Calculated properties

Q: What does WC give for Pt₂CuAl [P2/m] (+2% uniaxial strain along [001])?
A: The N(E) within ~0.2 eV of E_F is 0.488 states/eV per atom and the mean Fermi velocity ⟨v_F⟩ is 5.092 10⁵ m/s.

Task: estimate the DFT-r2SCAN result for Rh2NiAg3 [C2/m] (remark: doubtful).
Answer: N(E) within ~0.2 eV of E_F 0.845 states/eV per atom

Q: What does DFT (LDA) give for Sc₆In₂CN [P4/mmm]?
A: The N(E) within ~0.2 eV of E_F is 0.393 states/eV per atom.

Q: What does SCAN give for PdPb₃P₄ [I4̄2m]?
A: The N(E) within ~0.2 eV of E_F is 0.241 states/eV per atom.

Task: estimate the MS-B86bl result for Mg₂Cd₃AgCu₂ [C222].
Answer: N(E) within ~0.2 eV of E_F 0.222 states/eV per atom

Task: estimate the optB88-vdW result for W₂Nb₃Ni [Pmmm] (on the lattice of W2Mo3Ni).
Answer: N(E) within ~0.2 eV of E_F 0.864 states/eV per atom

Task: estimate the DFT-r2SCAN result for Mn3Pt2Fe3 [R-3m] (at 3 GPa) (remark: not the ground state).
Answer: N(E) within ~0.2 eV of E_F 0.479 states/eV per atom, degree of spin polarisation around E_F -46.57 % and maximum local spin moment 3.630 Bohr magnetons

Q: What does r²SCAN+SOC give for TaNbPd₆ [P6̄m2] (+1% biaxial strain in the (11-20) plane)?
A: The N(E) within ~0.2 eV of E_F is 0.486 states/eV per atom.

Q: What does DFT-HSE06 give for ErZrCo₂ [Fm3̄m]?
A: The N(E) within ~0.2 eV of E_F is 0.434 states/eV per atom, the degree of spin polarisation around E_F is 24.41 % and the maximum local spin moment is 2.731 Bohr magnetons.

Q: What does DFT (LDA) give for TaNbW2 [Pmmm] (+3% biaxial strain in the (001) plane, other dimensions held)?
A: The N(E) within ~0.2 eV of E_F is 0.786 states/eV per atom and the mean Fermi velocity ⟨v_F⟩ is 6.072 10⁵ m/s.

Q: What does LDA (VWN) give for L12 Ni₃Sn [Pm3̄m]?
A: The N(E) within ~0.2 eV of E_F is 0.703 states/eV per atom and the mean Fermi velocity ⟨v_F⟩ is 1.458 10⁵ m/s.

Task: estimate the HSEsol result for 1T-PdSe₂ (+2% uniaxial strain along [1-100]).
Answer: N(E) within ~0.2 eV of E_F 0.286 states/eV per atom, mean Fermi velocity ⟨v_F⟩ 5.758 10⁵ m/s, strain energy 2.678 meV/atom and axial stress under uniaxial loading (tensile positive) 2.283 GPa